Calculated properties

interstitial Al at the Σ5 (210)[001] symmetric tilt grain boundary in rock-salt TiN, ground-state solute position, one solute per 0.80 nm² of boundary by r2SCAN => shortest Al-N distance from the solute 1.86 angstrom, Bader charge on the Al solute atom 0.89 e, site volume of the Al solute from Voronoi tessellation 14.5 Å^3